First-principles data

crystal & system & theory & remark & result \\
\hline
polar o-phase (Pca21) HfO$_2$ (101) film with 8 layers of metal ions and vacuum on both sides & polar axis c, with 1 × (O replaced by N on the positive face and H⁺ added on the negative face) per 36 Å² cell & LDA on r2SCAN+rVV10 geometries & not checked against measurements & E$_{surf}$ (mean of both faces, relative to the crystal and free NH3 and H2O at 0 K) 2.20 J/m²; relative energy (references: monoclinic P21/c bulk, free NH$_3$ and free H$_2$O, 0 K) 672.8 meV per cation; parent-crystal ΔE vs. bulk monoclinic (P21/c) 48.6 meV per cation; energy change relative to the clean slab per surface charge pair added, with NH$_3$ uptake and H$_2$O release (negative if favourable) -0.036 eV \\
substrate-free ZrO$_2$ film 6 cation layers thick, cut parallel to the (010) plane of the monoclinic P21/c crystal & with 4 H2O taken up on each face per 27 Å² cell & PBEsol on r2SCAN+rVV10 geometries & the same calculation in r2SCAN+rVV10 missed its lab check & E$_{surf}$ (mean of both faces, relative to the crystal and free H2O at 0 K) -1.10 J/m²; binding energy per adsorbed H$_2$O relative to the pristine film (negative for favorable binding) -1.015 eV \\
isolated slab with 6 metal-atom layers built from bulk antipolar Pbca Hf$_{0.5}$Zr$_{0.5}$O$_2$ in the (010) orientation & indexed on a 10.0 × 5.2 × 5.1 Å cell, Hf and Zr in alternate planes, bare & one-shot HSE06 on r2SCAN+rVV10 orbitals and geometries & not checked against measurements & E$_{surf}$ (mean of both faces) 1.66 J/m²; excess energy over the monoclinic bulk crystal (space group P21/c) 492.8 meV per cation; parent-crystal ΔE vs. bulk monoclinic (P21/c) 54.8 meV per cation \\